NiS (P-3m1) by r2SCAN+rVV10 → formation energy -0.39 eV per atom [measured: NiS (α): formation enthalpy -82 kJ/mol]
Cu2Zn3S4 (copper zinc sulfide) (P41212) by r2SCAN+rVV10 → density 4.69 g/cm³, formation energy with respect to competing phases 48 meV atom⁻¹, E_coh per atom 3.52 eV per atom
FeVO(PO4) (C2/c) by r2SCAN+U → bulk modulus K 155 GPa
Al3VO7 (aluminum vanadium oxide) (R3), (3-2-12) surface plane by r²SCAN (remark: may be polar) → surface energy γ 1.35 J m-2
Ca4TiO5 (calcium titanium oxide) (Cmcm) by r2SCAN+U → formation energy -3.04 eV per atom
Cs2Cu2TiTe4 (cesium copper titanium telluride) (C222), (110) surface plane by r²SCAN → surface energy γ 0.34 J m-2
Mn2ReO6 (manganese rhenium oxide) (P-31m) by r²SCAN → magnetization M 0.00 μB/atom
Cr3WO6 (chromium tungsten oxide) (R-3) by r2SCAN+U → density 6.51 g/cm³, formation energy with respect to competing phases 112 meV atom⁻¹